Simulation summary

crystal	symmetry	system	method	remark	result
alpha-quartz SiO2	P3221	Ge on Si's site next to Mg on Si's site, in its lowest form at each charge	HSE06	depends on the cell's size; not checked against measurements	minimum principal component of the elastic dipole tensor for q = 0 (positive = expansive) -8.7 eV; intermediate eigenvalue of the elastic dipole tensor in charge state 0 (positive for lattice expansion) 8.6 eV; highest principal component of the elastic dipole tensor, P_max (charge state 0, positive for expansion of the host) 16.9 eV
gaseous Hf(allyl)(NMe2)3	-	name: (allyl)tris(dimethylamido)hafnium	binary-encounter-Bethe (BEB) theory on Hartree-Fock orbitals with an ωB97M-V threshold	not checked against measurements	maximum total electron-impact ionization cross section 35.1 Å²; electron energy E_max at peak ionization cross section 74 eV
the aqueous equilibrium [Zn(C2H4NO2)2(H2O)2] + C2H4NO2⁻ ⇌ [Zn(C2H4NO2)3]⁻ + 2 H2O	-	ligand, in any protonation state: glycinate	ωB97M-V/SMD//B3LYP-D4 with no outer waters	this method missed its lab check; the method's mean absolute error on like measurements is 9.3 log units	binding constant expressed as log10 K at 25 °C 8.5; standard Gibbs energy of reaction (Δ_rG°) at 25 °C -48.6 kJ/mol
SiH3Cl* scission to SiH3* + Cl* on Si-terminated RhSi (011) (MnP structure type, axis convention b < a < c) precovered by 10.1 F nm⁻²	-	1.58 nm² cell	harmonic transition-state theory on rev-vdW-DF2	this method missed its lab check on clean surfaces' barriers; the layer has a lower arrangement that the search missed; the barrier may be too high, as the path starts above the reactants' lowest state; the surface itself rearranges; counts from the reactant's rearranged layer; the top may be too high, as its layer is in a higher form than the reactant's; may include a further rebuilding of the surface; a lower path, on which other bonds change too, may exist; DFT didn't follow the whole path	log10(reaction probability per collision from the gas) at 300 °C, site blocking by the layer ignored -28.5
interstitial O atom in the vicinity of the a-HfO2/a-InGa3Zn2O8 interface	-	4.1 Å into the amorphous HfO2 from interface 2, bonded to 2 Hf + 1 O at charge 0, bonded to 5 Hf at charge -2, Fermi level at the VBM of amorphous InGa3Zn2O8, against O2 molecules	r2SCAN	one site in one model; not checked against measurements	formation energy for a defect charge of 0 1.14 eV
β-Si3N4(10-10) (4.5 NH2/nm², 4.5 NH/nm²) after Cl substitution of 4.5 NH2/nm²	-	1.32 nm² cell	r²SCAN+rVV10	-	avg. Bader partial charge prior to modification, surface Si binding 1 added Cl 3.21 e; ⟨q_Bader⟩ after modification, surface Si coordinated by 1 added Cl 3.17 e; mean Si–N back-bond length before modification, for back bonds that stay intact, surface Si bonded to 1 of the added Cl 1.733 Å; average length of the unbroken Si–N back bonds after surface modification, for surface Si atoms with 1 added Cl attached 1.723 Å
a-InGaO (In:Ga = 1:5)	-	O atom (bonded to 1 In and 2 Ga; 3.73 Å from the defect) at interstitial H (charge +1; as a hydroxyl; nearest metals Ga at 2.4 Å, Ga at 2.6 Å, Ga at 2.9 Å, Ga at 2.9 Å and In at 3.1 Å)	HSE06 on r²SCAN geometries	such values missed their lab check; a learned potential made the glass; includes a lasting rearrangement of the glass	¹⁷O quadrupole coupling C_Q (eQV_zz/h) -4.47 MHz
wurtzite (B4) ZnO with a bare (10-10) surface	-	F atom (bonded to 2 Zn of the surface) of reacted ClF3 (split into ClF2 (on O and Zn) and F (on Zn)), coverage 0.75 per nm²	PBEsol ΔSCF on r²SCAN+rVV10 geometries	not checked against measurements; other products may be lower	E_B(F 1s) minus mean E_B of the 3 F bonded to Cl in gaseous ClF3 -4.30 eV
clean copper (100) surface	-	ordered monolayer of the phosphonic acid C6H2F5O3P (R-PO(OH)2 → RPO3H* + ½ H2, R = pentafluorophenyl), 2.63 molecules per nm², 1 per cell	rev-vdW-DF2	this kind of calculation missed its lab check; such changes were mostly too negative	work function shift ΔΦ on coating -0.16 eV
cubic Sc2O3	No. 206	N-Mg pair (N(O)–Mg(Sc)), charge +3, C1 symmetry, local vibrational mode: the highest of 2, mainly a stretch of O-N	RPBE at r²SCAN's lattice	its lab check passed, but had no case like this	vibrational frequency in the harmonic approximation 1107 cm-1
Mo2C	No. 60	B(i) migration, at the highest saddle for diffusion within the (010) plane, B next to 1 C, host C displaced off the lattice sites	r2SCAN	-	nearest B–C separation 1.65 Å; off-center displacement of B from the vacancy at the nearest ideal C site 0.22 Å
the gas-phase abstraction Sc(MeCp)3 + CH3 → Sc(cyclo[C(CH2)CHCHCHCH])(MeCp)2 + CH4	-	-	ωB97M-V//ωB97X-D3(BJ)	this method missed its lab check on transition metals' reaction enthalpies	H(products) − H(reactants) at 298 K -89.1 kJ/mol; Gibbs free energy change for the reaction at 100 °C and 1 bar -86.3 kJ/mol; Gibbs free energy change for the reaction at 200 °C and 1 bar -85.6 kJ/mol; Gibbs free energy change for the reaction at 300 °C and 1 bar -84.9 kJ/mol; Gibbs free energy change for the reaction at 400 °C and 1 bar -84.1 kJ/mol
a-GaZnO (Ga:Zn = 2:1)	-	O atom (bonded to 2 Ga and 2 Zn; 2.76 Å from the defect) at interstitial H (charge -1; as a hydroxyl; nearest metals Ga at 2.4 Å, Zn at 2.7 Å, Ga at 2.8 Å, Ga at 3.0 Å and Ga at 3.0 Å)	r2SCAN	such values missed their lab check; a learned potential made the glass; metals trap two of the electrons	¹⁷O quadrupole coupling C_Q (eQV_zz/h) -3.17 MHz; electric-field-gradient (EFG) asymmetry η 0.80
AlV2C	No. 194	Pd diffusion via vacancies, on Al's site, paired with a vacancy of Al	RPBE on r²SCAN geometries	the same calculation in r2SCAN missed its lab check; diffusion in real samples may be far faster	activation energy of diffusion with equilibrium vacancies, referenced to bulk Al 3.58 eV
gas-phase dissociative ionization e⁻ + MgPh2 → MgPh⁺ + Ph + 2 e⁻	-	-	PBE0-D3(BJ)//ωB97X-D3(BJ)	not checked against measurements	E_th (thermochemical, 0 K) 9.53 eV
N diffusion along the Σ9 (221)[1-10] symmetric tilt grain boundary in fcc Ir	-	-	PBEsol	the same calculation in r2SCAN missed its lab check	ΔE for moving the solute from its most stable bulk Ir site to the segregation site (negative = downhill) -1.39 eV
amorphous In-Ga-Zn-O (In:Ga:Zn = 1:4:1)	-	O atom (neighbours Ga at 1.95 Å (which has 4 O), Ga at 2.02 Å (5 O), Zn at 2.03 Å (4 O), Ga at 2.09 Å (5 O); 2.08 Å from the defect) at an O vacancy holding one H (charge -1; as H on metal; the missing O was bonded to 1 In, 1 Ga and 2 Zn; nearest metals Zn at 1.9 Å, Zn at 2.0 Å, Ga at 2.2 Å, In at 2.2 Å and Ga at 3.4 Å)	r2SCAN	not checked against measurements; a learned potential made the glass; metals trap two of the electrons, and in HSE06 such forms are almost never as stable as charge +1; includes a lasting rearrangement of the glass; without the cell's charged background, about 0.2 eV higher per unit of positive charge; with the core hole its sign may differ	initial-state ΔBE(O 1s) vs. the O mean in the defect-free film 1.17 eV; initial-state O 1s core-level shift (CLS) from the same atom's binding energy in the pristine structure 0.77 eV
Si	Fd-3m	Pt on Si's site at the 90° Shockley partial, Burgers vector 1/6⟨112⟩, line along ⟨110⟩, glide plane (111), core structure: glide set, with the single-period reconstruction, one defect per 15.4 Å of line	HSE06 on r²SCAN geometries	not checked against measurements	equilibrium charge state q at the dislocation core for E_F = E_VBM + E_g/2 0.00 e; stable q (bulk site, E_F − E_V = E_g/2) 0.00 e; charge transition level ε(0/-1) at the dislocation core, relative to the bulk VBM 0.88 eV; charge transition level ε(+2/+1) in the bulk, relative to the VBM 0.07 eV; charge transition level ε(+1/0) in the bulk, relative to the VBM 0.35 eV; charge transition level ε(0/-1) in the bulk, relative to the VBM 0.88 eV
rutile (TiO2)	-	W-for-Ti substitution (W(Ti)), charge 0, spin 1, about Cs symmetry, nucleus: O with 2 Ti at 1.96 to 2.02 Å and 1 W at 1.98 Å, 3.47 Å from the atom with the most spin, mean of 2 alike	HSE06	-	¹⁷O isotropic hyperfine coupling constant 0.93 MHz; axial component of the ¹⁷O hyperfine tensor, (A∥ − A_iso)/2 -3.31 MHz; ¹⁷O C_Q -1.73 MHz; EFG asymmetry (V_xx − V_yy)/V_zz 0.89; spin density integrated over the atom's Voronoi cell 0.047 electrons; p contribution to the site's PAW-sphere spin magnetisation 0.013 electrons
unpassivated (110) face of rutile-structured SnO2	-	ordered monolayer of the phosphonic acid C8H19O3P (R-PO(OH)2 → RPO3H* + H*, R = octyl, H* on a surface anion)	BEEF-vdW on rev-vdW-DF2 geometries	not checked against measurements; sensitive to the slab's thickness; a small difference, which magnifies errors; at one density or more, not every molecule is bonded to the surface; at one density or more, a proton has passed between the heads, so the equation gives their average form	incremental reaction energy per added molecule (3.11 → 4.66 nm⁻², negative if exothermic) -1.2 eV
hydroxylated monoclinic ZrO2(-111), with 4.5 bridging OH per nm²	-	Co atom (in C12H10Co2O6; bonded to 4 C and Co, and to O of the surface) of reacted dicobalt hexacarbonyl tert-butylacetylene (rearranged), coverage 0.75 per nm²	PBEsol ΔSCF on r²SCAN+rVV10 geometries	not checked against measurements; other products may be lower; less sure for a transition metal in a compound	core-level Co 2p3/2 binding-energy shift (relative to Co bonded to 5 C and Co in gaseous CCTBA) -0.94 eV
hydroxylated monoclinic HfO2(-111) surface (2.3 terminal OH/nm², 2.3 bridging OH/nm²)	-	Mo atom (in Cl3HMoO; bonded to O and 3 Cl, and to 2 O of the surface) of the adsorbed product of the step O-MoCl4* + H2O → O-MoCl3(OH)* + HCl (earlier: MoCl5 binds at O-H and loses Cl as HCl), coverage 0.76 per nm²	HSE06 ΔSCF on r²SCAN+rVV10 geometries	its lab check passed, but had no case like this; its calibration, in a metal, may not carry over; the product may have lower forms; about the mean of a spin-split line; functionals disagree widely; less sure for a transition metal in a compound	binding energy E_b of the molybdenum 3d5/2 level with respect to the vacuum level of the surface without adsorbates (calibrated to one measured line) 237.73 eV
Ru/o-HfO2/Ru stack in short circuit ((111)-oriented Pca2_1 film, (0001)-oriented metal)	-	6 cation planes thick, hcp Ru strained to fit the film, abrupt single-domain model, polarization counted from cubic fluorite, with 1/2 O removed and 1/2 F added for each outermost cation at its top interface	RPBE on r²SCAN+rVV10 geometries	not checked against measurements	average electron barrier of the two contacts, poled up minus poled down 0.04 eV; energy of the up-polarized state relative to the down-polarized state -0.02 J/m²
Fe adatom on freestanding h-BN monolayer with a one-ring, six-atom pore, 6 rim atoms each bonded to one H	-	-	HSE06+rVV10 on r²SCAN+rVV10 geometries	not checked against measurements; assumes that the spin changes freely	through-sheet diffusion barrier from where the atom lands 1.02 eV
unpassivated Ge(100) reconstructed into asymmetric dimers with p(2×2) periodicity	-	band of the symmetric N-C stretch of CH3 bonded to N (the lower in wavenumber of 2 such; one mode per cell) at the reacting site after the step Hf(NMe2)4 → Hf(NMe2)3* + NMe2*, 1.3 nm² cell	rev-vdW-DF2	not checked against measurements; the product may have lower forms	per-cell infrared absorption intensity for light polarized normal to the surface 1.6 km/mol
Al2O3 on In3GaZn2O8 (both amorphous)	-	O atom (bonded to 3 Al at 1.83 to 2.13 Å and 1 In at 2.36 Å; 2.3 Å from the defect's centre; 2.0 Å into the amorphous Al2O3 from the interface) at an O vacancy (charge 0; 1.2 Å into the amorphous Al2O3 from the interface) in a stack	PBEsol ΔSCF on HSE06 geometries	atoms' shifts narrowly missed their lab check; one small model of the interface	O 1s core-level shift relative to the same atom in the defect-free structure 0.50 eV; initial-state contribution to the O 1s core-level shift relative to the same atom without the defect 0.80 eV; final-state term of ΔE_B(O 1s) relative to the same atom in the defect-free model -0.30 eV
amorphous In-Ga-Zn-O (In:Ga:Zn = 4:2:3)	-	H atom (neighbours Zn at 1.68 Å (which has 3 O), Zn at 1.70 Å (3 O); nearest O at 2.69 and 2.73 Å) at an O vacancy holding one H (charge 0; as H on metal; the missing O was bonded to 1 In, 1 Ga and 2 Zn; nearest metals Zn at 1.8 Å, Ga at 1.9 Å, Zn at 2.1 Å, In at 2.6 Å and Zn at 3.3 Å)	LAK on r²SCAN geometries	not checked against measurements; a learned potential made the glass; it may ionize in a larger cell; this form is never the stable one in HSE06	isotropic part of the ¹H hyperfine tensor 100 MHz; ¹H HFCC (smallest-magnitude principal component) 97.0 MHz; middle eigenvalue of the ¹H hyperfine matrix (ordered by magnitude) 98.0 MHz; ¹H A-tensor principal value (largest by absolute value) 104 MHz
La- and P-codoped o-Hf0.5Zr0.5O2 (Pca2₁), La at 3.12% and P at 3.12% of the cation sublattice	-	stress-free, one quasi-random Hf15Zr15LaPO64 cell	PBEsol	-	one third of the trace of the static dielectric tensor at fixed strain 25.4; static k value along the long a-axis at fixed strain 21.8; static relative permittivity ε_r along the b axis at constant strain 27.5; ε_c at fixed strain (static, polar axis) 26.8
SrF2(111) surface	-	reaction Sr(HCOO)* + F* → Sr vacancy + SrF(HCOO)(g) at a top Sr atom (originally bonded to 7 F), 1.29 nm² cell	ωB97M-V//r²SCAN+rVV10	not checked against measurements	desorption energy (E_des) of the etch product 6.27 eV
amorphous In-Ga-Zn-O (In:Ga:Zn = 2:1:3)	-	Ga atom (bonded to 5 O at 1.87 to 1.98 Å), defect-free, quenched sample 3	r²SCAN with semicore states	such values missed their lab check; a learned potential made the glass	quadrupole interaction constant C_Q of the ⁷¹Ga nucleus 12.0 MHz
ordered Mg0.125Zn0.875Se	No. 216	Si-for-Se substitution (Si(Se)), an ordered alloy, on the 16e site with 4 Zn neighbours at a mean 2.47 Å, with the pure elements as reservoirs	r²SCAN with HSE06 band edges + a polaron self-interaction correction	not checked against measurements	midgap formation energy 4.33 eV; most stable charge state with the Fermi level at midgap -1 e
alpha-MoTe2	-	Ga-for-Mo substitution (Ga(Mo))	r²SCAN+rVV10	the spin is unsure	number of unpaired electrons (q = -2) 1; local magnetic moment on the Ga atom in charge state -2, within its PAW sphere 0.00 Bohr magnetons